{"compound": "Cd5S2Se3", "space_group": "C2", "system": "(100) surface, 18.9 Å film", "method": "TM", "electron affinity χ [eV]": 4.96}
{"compound": "BaZn2AlSn", "space_group": "I4mm", "system": "(100) face, 4.6 Å film", "method": "HSE12+SOC", "vacuum work function [eV]": 3.47}
{"compound": "AgHS", "space_group": "C2/m", "method": "DD-r2SCANH", "theoretical largest energy gap near the Fermi level [eV]": 1.990, "theoretical energy gap between occupied and unoccupied states [eV]": 1.990}
{"compound": "CsHgBrI2", "space_group": "P21/m", "system": "(010) face, 16.8 Å film", "method": "DFT-PBEsol", "specific surface energy [J m-2]": 0.06}
{"compound": "MgCu2Zn3O6", "space_group": "P31m", "method": "DFT-r2SCAN", "electronic DOS in a window of about ±0.4 eV centered on the Fermi energy [states/eV per atom]": 0.329, "spin polarization around the Fermi energy [%]": -81.20, "maximum spin magnetic moment on a single atom [μ_B]": 0.649}
{"compound": "Cr3Ge", "space_group": "Pm-3n", "system": "Ga substituting for Ge, 12.5% Ga", "method": "DFT-HSE06", "electronic DOS in a window of about ±0.4 eV centered on the Fermi energy [states/eV per atom]": 0.528}
{"compound": "Zr2Co2Al", "space_group": "Immm", "system": "(010) face, 15.6 Å film", "method": "OFR2", "theoretical bandgap energy [eV]": 0.00}
{"compound": "Na3TeH", "space_group": "P63/mmc", "system": "S_Te, 1 in 6", "method": "DFT-r2SCAN", "theoretical largest energy gap near the Fermi level [eV]": 3.243, "theoretical energy gap between occupied and unoccupied states [eV]": 3.243}
{"compound": "V5Cr", "space_group": "P63/mmc", "system": "(10-10) face, 8.5 Å film", "method": "r2SCAN+rVV10", "electronic DOS in a window of about ±0.2 eV centered on the Fermi energy [states/eV per atom]": 1.056}
{"compound": "Cs2RbGaF6", "space_group": "Fm-3m", "system": "(110) face, 6.5 Å film", "method": "rev-vdW-DF2", "theoretical bandgap energy [eV]": 4.65}
{"compound": "orthorhombic perovskite cesium lead trichloride", "system": "neutral Kr_i, 40-atom cell, from the pure elements", "method": "DFT-PBEsol", "defect formation energy [eV]": 0.68}
{"compound": "Li2Si3GeAs6", "space_group": "P1", "method": "PET-MAD-S 1.6 (machine-learned potential)", "cell volume per atom [A^3/atom]": 21.9}
{"compound": "AlB2-type scandium diboride", "space_group": "P6/mmm", "system": "Sn_Sc, 1 in 8", "method": "DFT-HSE06", "electronic DOS in a window of about ±0.4 eV centered on the Fermi energy [states/eV per atom]": 0.242}
{"compound": "CaMg2PBi", "space_group": "P3m1", "method": "DFT-r2SCAN", "lattice constant a [Å]": 4.487, "c lattice constant [Å]": 7.343}
{"compound": "VCrMnGe", "space_group": "F-43m", "system": "(110) face, 8.1 Å film", "method": "DFT-PBEsol", "remark": "doubtful", "vacuum work function [eV]": 4.68}
{"compound": "Ti2Ag", "space_group": "I4/mmm", "system": "Sb_Ag, 1 in 9", "method": "PET-OMat-S (machine-learned potential)", "ΔE_sub [eV]": -0.79}
{"compound": "Hf5NbRh4", "space_group": "P4/mmm", "system": "(110) face, 7.0 Å film", "method": "DFT-HSE06", "remark": "doubtful", "electronic DOS in a window of about ±0.2 eV centered on the Fermi energy [states/eV per atom]": 0.633}
{"compound": "Cu3AlGa2Te6", "space_group": "P31m", "method": "DFT-PBEsol", "cell volume per atom [A^3/atom]": 26.9}
{"compound": "C40 tantalum disilicide", "system": "Na_Si, 16.7% Na", "method": "r2SCAN-L", "electronic DOS in a window of about ±0.4 eV centered on the Fermi energy [states/eV per atom]": 0.456}
{"compound": "α-strontium metasilicate", "system": "Ca_Sr (site 2 of 2), 1 in 6", "method": "DFT-HSE06", "ΔE_sub [eV]": 0.17}
{"compound": "Sc4BBrCl4", "space_group": "C2/m", "system": "neutral V_Sc (next to 2 B, 2 Br and 2 Cl), 30-atom cell", "method": "DFT-r2SCAN", "avg. 1NN radial relaxation around the defect (+ outward, − inward) [Å]": 0.098, "largest displacement of a host atom [Å]": 0.154}
{"compound": "Ti6Ta2Mo", "space_group": "P-3", "system": "(11-20) face, 7.8 Å film", "method": "DFT-r2SCAN", "electronic DOS in a window of about ±0.2 eV centered on the Fermi energy [states/eV per atom]": 1.249}
{"compound": "Mg2Sn2PAs3", "space_group": "C2", "system": "Pb substituting for Sn, 1 in 8", "method": "DFT-r2SCAN", "lattice constant a [Å]": 13.28, "unit-cell edge length b [Å]": 6.074, "c lattice constant [Å]": 6.036, "avg. dopant–NN distance (4 neighbors) [Å]": 2.682, "volume change per atom [%]": 0.687}
{"compound": "In6Ga2As5Sb3", "space_group": "Pm", "system": "Sn_As (site 3 of 5), 1 in 10", "method": "DFT (LDA)", "theoretical energy gap between occupied and unoccupied states [eV]": 0.000}
{"compound": "InTe", "space_group": "R-3m", "system": "sheet, 2 layers", "method": "rVV10", "cleaving energy [J m-2]": 0.33}
{"compound": "Ge2SnTe4", "space_group": "C2/m", "system": "(110) face, 15.5 Å film", "method": "optB86b-vdW", "remark": "doubtful: it includes the strain energy of another functional's geometry", "specific surface energy [J m-2]": 0.37}
{"compound": "Sc2AlNbO7", "space_group": "Cm", "system": "neutral V_O (site 4 of 5), 33-atom cell", "method": "DSH", "remark": "doubtful", "theoretical largest energy gap near the Fermi level [eV]": 3.963}
{"compound": "InGa7Se5S3", "space_group": "P3m1", "system": "neutral V_S (site 2 of 3), 48-atom cell, from the pure elements", "method": "rVV10", "defect formation energy [eV]": 2.05}
{"compound": "Ca3Zn2Ga", "space_group": "P-3m1", "method": "MACE-MPA-0 (machine-learned potential)", "compression modulus [GPa]": 31}
{"compound": "Mg3Ir2CuIn3", "space_group": "P-62m", "system": "Ca_Mg, 1 in 9", "method": "AM05", "remark": "doubtful: it includes the strain energy of another functional's geometry", "ΔE_sub [eV]": -0.01}
{"compound": "HfPt3Se5Te3", "space_group": "P3m1", "system": "Sb substituting for Se (site 4 of 5), 1 in 15", "method": "MS0", "remark": "doubtful: it includes the strain energy of another functional's geometry", "ΔE_sub [eV]": 0.01}
{"compound": "BaLaNO", "space_group": "Pmc21", "system": "P_N, 6.25% P", "method": "r2SCAN+D4", "theoretical largest energy gap near the Fermi level [eV]": 1.504, "theoretical energy gap between occupied and unoccupied states [eV]": 1.504}